DFT results

We ran MVS on MoSbF6 (R-3, no. 148) and found that its maximum spin magnetic moment on a single atom is 2.629 μB.

We ran PET-OMat-S (machine-learned potential) on VFeCoPd (Pmmm) and found that its lowest zone-center optical phonon frequency (negative if imaginary) is 118.1 1/cm.

When Ta2Sb2SO (P-1, no. 2) is calculated with MACE-MPA-0 (machine-learned potential) (remark: without LO-TO splitting), the highest Γ-point phonon frequency is 477 1/cm.

We ran HISS+SOC on Cs2TaCl4I2 (I4/mmm, no. 139) (remark: doubtful: the average over energy may be far from the value at the Fermi level itself, and can even change the other way) and found that its density of electronic states g(E) within roughly 0.2 eV on either side of the Fermi level is 0.549 states/eV per atom.

When USb (Pm-3m) is calculated with PET-OMat-S (machine-learned potential), the polycrystalline shear modulus in the Voigt-Reuss-Hill approximation is 22.29 GPa, the Hill Young's modulus EH is 60.83 GPa, the energy relative to the rock-salt phase is -21.81 meV atom⁻¹, the Poisson's ratio (Voigt–Reuss–Hill average) is 0.364, the polycrystalline P-wave velocity is 3.008 km s⁻¹ and the S-wave velocity of the polycrystalline material is 1.389 km s⁻¹.

When the La-Pd compound LaPd (P6_3/mmc, no. 194) is calculated with r²SCAN+rVV10, the theoretical band gap Eg is 0.00 eV.

We ran DFT-r2SCAN on MnCN2 (R-3m, no. 166) and found that its total magnetic moment per atom is 0.00 μ_B/atom.

We ran DFT (LDA) on Ta4V6PbSi (tantalum vanadium lead silicide) (P-3m1, no. 164) (with the lattice vectors of Ta4V6GeSi) and found that its density of electronic states g(E) within roughly 0.4 eV on either side of the Fermi level is 1.017 states/eV per atom.

When the Li-Ca-Cd-Sn compound LiCa5Cd5Sn (Imm2, no. 44) is calculated with DFT-PBEsol, the density of electronic states g(E) within roughly 0.4 eV on either side of the Fermi level is 0.539 states/eV per atom.

We ran DFT-r2SCAN on Sr3Pb5O8 (strontium lead oxide) (Cm, no. 8) and found that its theoretical direct band gap is 2.098 eV.

When AuAlTi2O6 (P4/mmm) is calculated with DFT-PBEsol, the theoretical band gap Eg is 0.00 eV.

We ran DFT-PBEsol on Rb2LiAgBr2Cl2 (Pmm2) and found that its formation energy per atom is -1.49 eV atom⁻¹.